Calculated properties

r2SCAN+rVV10 run on hexagonal Re (10-10) on top of cubic BaO (100) (remark: this method failed a lab check: work of separation) finished: work of separation = 1.42 J/m²
r2SCAN with HSE06 band edges run on Ni/Si (100) metal-semiconductor junction finished: electron barrier = 0.534 eV, hole barrier = 0.585 eV; vs lab value: Ni on Si: Schottky barrier for electrons 0.66 eV (n-type), Schottky barrier for holes 0.51 eV (p-type Si)
r2SCAN+rVV10 run on R-3c Zr3O(10-11) on Fm-3m Cu(100), fit 4 finished: work of separation = 2.97 J/m², shortest distance across = 2.54 Å, contact potential = -1.37 eV
r2SCAN+rVV10 with HSE06 band edges run on P4/nmm PbClF(001) on Cmc21 Ag5SbS4(010) finished: valence offset (film less substrate) = -1.78 eV, conduction offset (film less substrate) = 1.03 eV
r2SCAN+rVV10 run on cubic Na2S (111) on top of rhombohedral Al4C3 (0001) finished: work of separation = 0.328 J/m², shortest distance across = 2.66 Å, interface dipole = -1.04 eV
r2SCAN+rVV10 run on I4/mcm Ta2Ni(101) on Fm-3m NdSb(100) finished: work of separation = 2.32 J/m², shortest distance across = 2.54 Å, contact potential = 0.498 eV
HSE06 with r2SCAN's spin-orbit shift run on YOBr/SnS2 heterobilayer finished: theoretical lower sheet's gap = 2.46 eV, theoretical upper sheet's gap = 5.89 eV
r2SCAN+rVV10 run on Bi(0001) on Nb2O5(111) (B-type pentoxide structure) finished: spacing = 2.37 Å
r2SCAN+rVV10 with HSE06 band edges run on C2221 Y3TaO7(010) on Cmce Bi2TeO6(010) finished: valence offset (film less substrate) = -0.0314 eV, conduction offset (film less substrate) = 2.07 eV
r2SCAN+rVV10 run on M-fergusonite PrNbO4 (22-1) on top of wurtz-stannite AgCd2GaS4 (010) finished: work of separation = 0.985 J/m², shortest distance across = 2.29 Å, interface dipole = -0.375 eV
r2SCAN+rVV10 with HSE06 band edges run on rhombohedral InBO3 (10-14)/cubic C (100) finished: valence offset (film less substrate) = -2.34 eV, conduction offset (film less substrate) = -2.88 eV
r2SCAN+rVV10 run on trigonal BaZnO2 (10-10) on top of tetragonal La2Pd2O5 (100) finished: work of separation = 2.04 J/m², shortest distance across = 1.95 Å, interface dipole = 0.246 eV